Computed values

compound, space group, method, result
Hf3Ru2Au, P4/mmm, DFT (r2SCAN), "bare plasma frequency ωpl 4.18 eV; vF,rms 5.36 ×10⁵ m/s; ρλ 15.9 ×10⁻¹⁶ Ω m²; min. plasma freq. 3.39 eV; maximum plasma frequency 4.53 eV; ρλ along the most favorable axis 14.1 ×10⁻¹⁶ Ω m²"
Zr2CrPd, P4/mmm, DFT (r2SCAN), mean net atomic charge of Zr from Bader analysis 1.14 e; mean net atomic charge of Cr from Bader analysis -0.87 e; mean net atomic charge of Pd from Bader analysis -1.42 e
MgPtAu6, I4/mmm, DFT (r2SCAN), E_form -0.2 eV atom⁻¹
NdRhIn, P-62m, DFT (r2SCAN), E_form -0.8 eV atom⁻¹